DFT results

wurtzite GaN (space group P63mc), Al on Ga's site next to interstitial N, charge 0, spin 1/2, about C1 symmetry, nucleus: Ga with 4 N at 1.91 to 1.96 Å, 4.42 Å from the atom with the most spin / DFT-HSE06 (remark: the isotropic part lacks core polarization) / isotropic ⁶⁹Ga hyperfine coupling a 12.3 MHz / axial ⁶⁹Ga hyperfine coupling b (A∥ = a + 2b) 1.34 MHz